First-principles data

Formula; Space group; Case; Functional; Remark; Result
4H-carborundum; -; complex formed by phosphorus substituting for silicon and a carbon vacancy defect (P_Si–Vac_C), C(k) and Si(k) sites, spin moment 1 μB in the +2 charge state and 0 μB in the +1 charge state, with the +1 state in a metastable geometry; DFT-r2SCAN; this method missed its lab check; "(2+/+) charge transition level above the VBM 0.65 eV; (2+/+) charge transition level below the CBM 1.96 eV"
monoclinic HfO2; P21/c; interstitial C; DD-RSH-CAM; "a lower state may be missing; this method missed its lab check"; "(+/2−) charge transition level above the VBM 4.44 eV; (+/2−) charge transition level below the CBM 2.40 eV"
c-elemental silicon; -; complex formed by a gold substitutional and a selenium substitutional (Au_Si–Se_Si), energetically preferred configuration in each charge state; DFT-HSE06; the spin is unsure; "(+/0) charge transition level above the VBM 0.52 eV; pressure coefficient of the energy separation from the VBM up to the (+1/0) level -4 meV/GPa; shift per unit pressure of the (+1/0) trap depth measured from the conduction band edge, E_C − E_T -14 meV/GPa"
corundum-type gallium sesquioxide; -; sulfur substituting for oxygen (S_O); DFT-HSE06; the host's gap may be too narrow; "(4+/0) charge transition level above the VBM 1.94 eV; (4+/0) charge transition level below the CBM 2.70 eV"
α-aluminum(III) oxide; -; cobalt substituting for aluminum (Co_Al), spin-polarized, total moment 2 μB at charge state 0 and 3 μB at charge state -1, not the lowest-energy structure but a metastable one at charge state 0; DFT-HSE06; a lower electronic state was found; "(0/−) charge transition level above the VBM 2.61 eV; (0/−) charge transition level below the CBM 5.50 eV"